First-principles data

Task: estimate the scalar-relativistic r²SCAN result for a pair of neutral Mg and Nb atoms in vacuum (lowest electronic state found, relative to the separate atoms) (remark: not checked against measurements).
Answer: interaction energy (0.5 Å apart) 997.3 eV, interaction energy (0.6 Å apart) 553.4 eV, interaction energy (0.7 Å apart) 328.9 eV, interaction energy (0.8 Å apart) 210.9 eV, interaction energy (0.9 Å apart) 142.4 eV and interaction energy (1 Å apart) 97.25 eV

Task: estimate the PBEsol on HSE06 geometries result for Cu on Al's site in α-Al2O3 (R-3c) (charge +1, spin 1/2, about C1 symmetry, nucleus: O with 3 Al at 1.88 to 1.98 Å and 1 Cu at 1.99 Å, 1.99 Å from the atom with the most spin).
Answer: isotropic ¹⁷O hyperfine coupling a -32.2 MHz, axial ¹⁷O hyperfine coupling b (A∥ = a + 2b) -27.7 MHz, quadrupole coupling eQVzz/h of ¹⁷O -3.99 MHz and net spin on the atom (in its Voronoi cell) 0.165 electrons

Task: estimate the r²SCAN result for a Zn atom (with a share of the trapped electrons; neighbours O at 1.95, 2.08 and 2.08 Å; nearest metal Ga at 2.38 Å; 2.48 Å from the defect) at interstitial H (charge -1; as a hydroxyl; nearest metals Zn at 2.4 Å, Zn at 2.5 Å, Ga at 2.5 Å, Zn at 2.8 Å and In at 3.1 Å) in amorphous InGaZnO_x (In/Ga/Zn molar ratio 1/3/2) (remark: not checked against measurements; a learned potential made the glass; metals trap two of the electrons, and in HSE06 such forms are almost never as stable as charge +1; includes a lasting rearrangement of the glass; without the cell's charged background, about 0.2 eV higher per unit of positive charge; with the core hole its sign may differ).
Answer: initial-state Zn 1s binding-energy shift (relative to its element's mean in the defect-free film) 0.81 eV and initial-state Zn 1s binding-energy shift (relative to the same atom without the defect) 0.44 eV

Task: estimate the HSE06 result for an O atom (bonded to 1 Si at 1.60 Å and 1 Zn at 1.91 Å with an angle of 124°; 3.2 Å from the defect's centre; 0.1 Å into the amorphous SiO2 from the interface) at an O vacancy with added 2 F (charge 0; 1.5 Å into the amorphous InGaZnO4 from the interface) in a stack of model 2 of an amorphous SiO2 film on amorphous InGaZnO4 (remark: one small model of the interface; includes a wider rearrangement of the stack).
Answer: intrinsic-atomic-orbital (IAO) charge of O (ground state) -1.08 e

Task: estimate the HSE06 result for an O vacancy occupied by a single H atom in a-InGaZnO4 (mean over 4 sites with 3 In + 1 Ga around the site, Fermi level at the conduction band minimum, against ½O2 and ½H2) (remark: a learned potential made the glass; not checked against measurements; some of its traps are shallow in r2SCAN, and may ionise in a larger cell).
Answer: formation energy (charge -1) 5.18 eV

Q: What does rev-vdW-DF2 give for CH3CH(CH3)CH2C(CH3)CH3/Ru(10-15)?
A: The shortest bond from adsorbate C to surface Ru is 2.15 Å, the shortest bond from adsorbate H to surface Ru is 1.86 Å, the longest C-C bond length within the adsorbate is 1.54 Å and the C-H bond length within the adsorbate is 1.20 Å.

Q: What does ωB97M-V//ωB97X-D3(BJ) give for gaseous MoF4Cl (name: chlorotetrafluoromolybdenum)?
A: The change in the cation's energy on relaxing from the neutral's geometry is -0.40 eV and the change in the anion's energy on relaxing from the neutral's geometry is -0.94 eV.

Q: What does DD-PBE0 give for self-trapped holes (a peroxide at charge +2) in amorphous In-Zn oxide (In:Zn = 1:2) (on atoms within a few Å of an O site at the top of the valence band, originally bonded to Zn at 1.99 Å, In at 2.12 Å, In at 2.41 Å, Zn at 2.49 Å, Fermi level at the conduction band minimum, against the perfect film) (remark: a learned potential made the glass; not checked against measurements, and a related check on crystals missed; a single hole may be bound too weakly; one site in one model; includes a lasting rearrangement of the glass; a lower form of another sort isn't counted)?
A: The formation energy (charge +1) is 2.05 eV.

Task: estimate the r²SCAN+rVV10 result for one Ne atom in Si44N62H26 supercell representing amorphous SiN:H with 20 at% H (at one cell's bottleneck, in a ring of 6 Si and 6 N atoms, centred 1.18 Å from the nearest atom of the undisturbed glass, closest contact Ne to H 1.85 Å) (remark: not checked against measurements; the glass is a bond-switching model).
Answer: barrier to permeation (highest point of the easiest path through the glass, relative to the free gas) 1.86 eV, barrier to diffusion (highest point of the easiest path through the glass, relative to the lowest site) 2.02 eV and zero-point correction to the barrier to permeation 0.04 eV

Q: What does PBE0-D3(BJ) give for the gas-phase reaction Ni(iPr-fmd)2 → Ni(iPr-fmd) + iPr-fmd (iPr-fmd: N,N'-diisopropylformamidinato) (remark: not checked against measurements; a ground state's spin is unsure)?
A: The bond dissociation enthalpy at 298 K is 328.6 kJ/mol and the reaction entropy at 298 K and 1 bar is 235 J/(mol K).

Task: estimate the r²SCAN result for titanium disilicide (Fddd).
Answer: bulk modulus (uniform strain with no internal relaxation) 151 GPa

Task: estimate the HSE06-D3//r²SCAN+rVV10 result for butanal adsorbed on α-cristobalite SiO2(101) with 2.4 OSiMe3 and 2.4 OH per nm² (coverage 0.61 per nm², intact) (remark: not checked against measurements; distant slab atoms move, so it may depend on the cell's size; one of several forms of this termination; at best metastable, as a reacted form is lower in r2SCAN+rVV10).
Answer: adsorption energy (negative if bound) -0.74 eV

Q: What does HSE06 give for Ta3S2 (tantalum sulfide) (Aem2) (r2SCAN structure, axes c < a < b) (remark: its Fermi surface is small, so slight doping could change this greatly; it may really have a gap in this method)?
A: The ballistic conductance per area (across the (001) plane) is 0.0168 ×10¹⁵ S/m², the ballistic conductance per area (across the (100) plane) is 0.0146 ×10¹⁵ S/m², the ballistic conductance per area (across the (010) plane) is 0.00556 ×10¹⁵ S/m², the ballistic conductance per area (across the (110) plane) is 0.0135 ×10¹⁵ S/m², the ballistic conductance per area (across the (101) plane) is 0.0163 ×10¹⁵ S/m² and the ballistic conductance per area (across the (011) plane) is 0.0161 ×10¹⁵ S/m².

Q: What does CCSD(T)//ωB97X-D3(BJ) give for CHClBr → CClBr + H (gas phase) (remark: not checked against measurements)?
A: The bond dissociation energy at 0 K is 3.63 eV.

Q: What does detailed balance with unit sticking on optB88-vdW//rev-vdW-DF2 give for adsorbed CH3NCH2 on the Si-terminated (011) facet of PtSi (axes chosen so that b < a < c) (remark: the same calculation in rev-vdW-DF2 missed its lab check on binding energies)?
A: The log10 of the desorption rate constant in s⁻¹ (200 °C) is -2.7, the log10 of the desorption rate constant in s⁻¹ (300 °C) is 0.8 and the log10 of the desorption rate constant in s⁻¹ (400 °C) is 3.2.

Task: estimate the RPBE//rev-vdW-DF2 result for the reaction Cu(iPr-amd)* → Cu(CH3CH(CH2)NC(CH3)NCH(CH3)CH3)* + H* on Al-terminated θ-CuAl2(001) precovered with 3.8 CH3 per nm² (1.83 nm² cell, iPr-amd: N,N'-diisopropylacetamidinate) (remark: the surface itself rearranges; the search may have missed a lower arrangement of the layer).
Answer: energy of the transition state relative to the gas-phase reactant -0.69 eV and energy of the transition state less that on the clean surface, both relative to the gas 0.59 eV

Task: estimate the r²SCAN result for a freestanding 1.74 nm (112) film of tantalum phosphide (I4_1md) (16 atomic layers, unlike faces with the top one Ta-terminated) (remark: magnetic here, unlike the bulk, perhaps spuriously; functionals differ widely on its moments).
Answer: largest atomic magnetic moment 0.43 μB, lowest atomic magnetic moment (negative if opposed to the largest) -0.01 μB and net sum of the atomic magnetic moments (per 32-atom cell) 0.86 μB

Task: estimate the rev-vdW-DF2//PBE0-D3(BJ) result for the gas-phase reaction CH2CHCHCCCH2 → CH2CCCHCCH + H2 (remark: not checked against measurements).
Answer: reaction enthalpy at 298 K 183.2 kJ/mol

Q: What does r²SCAN+rVV10//rev-vdW-DF2 give for CH3N(CH2)CH3* -> CH3N(CH)CH3* + H* on δ-Ni2Si(100) with Ni termination, in the b < a < c setting (remark: not checked against measurements)?
A: The reaction energy (each species adsorbed separately) is 0.50 eV.

Q: What does transition-state theory on r²SCAN+rVV10 give for the reaction [C4H10O3P]H* + Hf(NMe2)4 → [C4H10O3P]Hf(NMe2)3* + HNMe2 (Hf(NMe2)4 = tetrakis(dimethylamido)hafnium) at a full inhibitor layer of butylphosphonic acid (bound by BuPO3H2 + OH* → PC4H10O3* + H2O; 3.4 per nm²) on amorphous TiO2 with 4.1 OH/nm² (1.46 nm² cell, gas at 10 Pa) (remark: not checked against measurements; from a constrained structure, not a true saddle; one patch of a glass that a learned potential made; with estimated vibrations)?
A: The log10 of the prefactor of the reaction from the adsorbed state in s⁻¹ (250 °C) is 9.2, the log10 of the rate constant of the reaction from the adsorbed state in s⁻¹ (250 °C) is 10.3, the log10 of the reverse rate constant in s⁻¹ (250 °C) is 4.3 and the log10 of the reaction probability per collision (250 °C) is -0.4.

Task: estimate the PBEsol result for the band of the rock of CH3 bonded to Si (the 3rd highest in wavenumber of 3 such; 2 modes per cell) at the reacting site after the step N-H* + SiMe3(NMe2) → N-SiMe3* + HNMe2 on fully passivated Si(100)-2×1 with one NH2 on each dimer atom along one side of the row and one H on each along the other (1.2 nm² cell) (remark: not checked against measurements; the product may have lower forms).
Answer: infrared intensity (per cell, field normal to the surface) 0.1 km/mol

Q: What does HSE06 ΔSCF on r²SCAN geometries give for Pb_{Ga} in monoclinic gallium(III) oxide (charge +1, on the Ga site with 6 O at 1.94 to 2.07 Å, atom: Ga with 4 O at 1.82 to 1.86 Å, 3.4 Å from the defect) (remark: such values missed their lab check, which had only other elements)?
A: The core-level Ga 2p binding-energy shift (relative to the same site in the perfect crystal) is 0.45 eV and the core-level Ga 2p binding-energy shift (relative to the mean over Ga's sites in the perfect crystal) is 0.49 eV.

Task: estimate the PBE0-D3(BJ)//ωB97X-D3(BJ) result for the appearance of Cl⁺ from gaseous CFClI2 under electron impact (co-products: CFI2 + 2 e⁻).
Answer: thermochemical threshold energy at 0 K 16.00 eV

Q: What does ωB97X-D3(BJ) give for gaseous SnOI2 (name: diiodooxotin)?
A: The Hirshfeld charge on the Sn atom is 0.54 e, the Hirshfeld charge on the O atom is -0.47 e and the Hirshfeld charge on each I atom is -0.04 e.

Task: estimate the LDA result for rutile TiO2 with 1 Ti replaced by Al and 1 interstitial hydrogen in a supercell of 8 formula units (lowest arrangement found, (001) film at +2% biaxial strain, space group P1, the ideal rutile cell's axes a ≤ b) (remark: the same calculation in PBEsol on the r2SCAN+rVV10 structure missed its lab check).
Answer: optical permittivity along a 6.27, optical permittivity along b 6.38 and optical permittivity along c 7.53

Task: estimate the r²SCAN result for W_{Ga} in CuAu-I ordered In0.5Ga0.5As (an ordered alloy, in its lowest form at each charge) (remark: not checked against measurements).
Answer: relaxation volume (charge +1, Fermi level at the valence band top) 4.9 Å³, relaxation volume (charge +1, Fermi level at the conduction band bottom) 20.3 Å³, slope of the formation energy with tensile biaxial strain in the (001) plane (charge +1, Fermi level at the valence band top) -59 meV/% and slope of the formation energy with tensile strain under uniaxial stress along [100] of the tetragonal cell (charge +1, Fermi level at the valence band top) -29 meV/%

Task: estimate the LAK on r²SCAN geometries result for an O atom (bonded to 2 In and 2 Zn; 2.51 Å from the defect) at interstitial H (charge +1; as a hydroxyl; nearest metals Ga at 2.4 Å, Zn at 2.5 Å, In at 2.5 Å, Zn at 2.7 Å and In at 2.7 Å) in amorphous In-Ga-Zn oxide (In:Ga:Zn = 4:2:3) (remark: such values missed their lab check; a learned potential made the glass).
Answer: quadrupole coupling C_Q of ¹⁷O -1.37 MHz

Q: What does RPBE ΔSCF on r²SCAN+rVV10 geometries give for an N atom (bonded to 2 C and Hf) of intact adsorbed Hf(NMe2)4 on bare Rh(111) (coverage 1.01 per nm²) (remark: its lab check passed, but had no case like this; the hole is probably overscreened in this small cell; a charge-transfer final state, so the main line may lie higher)?
A: The core-level N 1s binding energy (from the Fermi level, calibrated to one measured line) is 397.93 eV.

Task: estimate the RPBE on r²SCAN geometries result for a single interstitial Bi atom in a-Ti42C17N41 (relaxed from the largest voids, mean over sites) (remark: not checked against measurements; a learned potential made the glass; the glass settled further at some sites).
Answer: solution energy (against bulk Bi) 1.93 eV

Task: estimate the CCSD(T)//ωB97X-D3(BJ) result for ion-pair dissociation of gaseous Ga(OAc) into Ga⁺ and OAc⁻ by electron impact (remark: not checked against measurements).
Answer: thermochemical threshold energy at 0 K 7.49 eV

Q: What does LDA give for wurtzite GaN with La on 25% of the cation sites (stress-free, one quasi-random Ga36La12N48 cell) (remark: not checked against measurements)?
A: The electromechanical coupling kt² is 3.4 %.

Q: What does r²SCAN+rVV10 give for a full inhibitor layer of butanoic acid (bound by nPrCOOH + NH2* → C4H7O2* + NH3) on amorphous Si3N4, surface groups: 4.3 NH2/nm² + 4.3 NH/nm² (1.16 nm² cell, 4.3 molecules per nm²) (remark: one patch of a glass that a learned potential made; the slab has a lower form)?
A: The highest occupied level of the slab (relative to vacuum) is -5.12 eV and the lowest unoccupied level of the slab (relative to vacuum) is -1.17 eV.